Computed values

PBEsol+D3 predicts that Bi2Se3 (space group #62) (remark: doubtful: it includes the strain energy of another functional's geometry) has a formation energy from the elements of -0.4 eV/atom. Experimentally, Bi2Se3 (R-3m) has a formation enthalpy of -33.5 kcal/mol, or -0.291 eV/atom (298 K, high-temperature calorimetry). PET-MAD-S 1.6 (machine-learned potential) gives SnPbSi6C4Ge4 (space group Pm) a formation energy from the elements of 0.4 eV/atom. optB88-vdW gives Hf3Se8Zr (space group #10) (remark: doubtful: it includes the strain energy of another functional's geometry) a formation energy from the elements of -1.4 eV/atom. LDA predicts that a free-standing 2D crystal of Se8SnTi3 (space group #164) (1 layer) has a formation energy from the elements of -0.8 eV/atom. PBE+D3(BJ) gives a free-standing 2D crystal of beta-GaSe (1 layer) a formation energy from the elements of -0.5 eV/atom. LDA predicts that AlB2MnV (space group #12) (remark: doubtful: it includes the strain energy of another functional's geometry) has a formation energy from the elements of -0.6 eV/atom. LDA gives Ge2Si3Sn (space group #156) (remark: doubtful: it includes the strain energy of another functional's geometry) a formation energy from the elements of 0.1 eV/atom. GGA-PBE gives AlSi2Y2 (space group #71) a formation energy from the elements of -0.7 eV/atom. optB88-vdW gives Y2ScInN4 (space group Cm) (remark: doubtful: it includes the strain energy of another functional's geometry) a formation energy from the elements of -1.7 eV/atom. LDA predicts that InGaAlAs3 (space group Imm2) (remark: doubtful: it includes the strain energy of another functional's geometry) has a formation energy from the elements of -0.3 eV/atom. PET-MAD-S 1.6 (machine-learned potential) predicts that HfN5Ti2Zr2 (space group #139) has a formation energy from the elements of -1.9 eV/atom. GGA-PBE gives TaVC2 (space group P4/mmm) a formation energy from the elements of -0.5 eV/atom. PET-MAD-S 1.6 (machine-learned potential) predicts that AlCuTe2 (space group #166) has a formation energy from the elements of -0.2 eV/atom. GGA-PBEsol gives CdHgZnS3 (space group P3m1) (remark: doubtful: it includes the strain energy of another functional's geometry) a formation energy from the elements of -0.5 eV/atom. GGA-PBEsol gives PdHg2Al (space group Pm) a formation energy from the elements of -0.2 eV/atom. GGA-PBEsol gives Sc3InSi4O14 (space group C2) a formation energy from the elements of -3.0 eV/atom. GGA-PBE predicts that GeIrRhZn (space group #216) has a formation energy from the elements of -0.3 eV/atom. PET-OMat-S (machine-learned potential) predicts that Al3B2GaP6 (space group #8) has a formation energy from the elements of -0.3 eV/atom. GGA-PBEsol gives CaGaN (space group P4/nmm) a formation energy from the elements of -0.8 eV/atom. PBE+D3(BJ) gives a free-standing 2D crystal of HfS2Se2Ti (space group #10) (1 layer) a formation energy from the elements of -1.3 eV/atom. r2SCAN+D3(BJ) gives GeHfO8SiZr (space group #6) a formation energy from the elements of -3.0 eV/atom. LDA gives Ga2S2Te (space group #1) (remark: doubtful: it includes the strain energy of another functional's geometry) a formation energy from the elements of -0.5 eV/atom. r²SCAN predicts that HfN8Zr7 (space group #12) has a formation energy from the elements of -2.0 eV/atom. GGA-PBE predicts that ClFLi2 (space group #123) has a formation energy from the elements of -2.2 eV/atom.